Computed values

We ran r²SCAN on the Pt4Pd5Zn4 (110) surface in I4/m, tetragonal (6.8 Å film) and found that its ⟨d_NN⟩ is 2.575 Å, its film thickness measured between the outermost atomic centers is 5.922 Å and its shortest interatomic distance is 2.503 Å.
When the (100) surface of FeCo2Pt in I-4m2 (5.4 Å film) is calculated with r²SCAN, the ⟨d_NN⟩ is 2.527 Å, the film thickness measured between the outermost atomic centers is 3.743 Å and the shortest interatomic distance is 2.459 Å.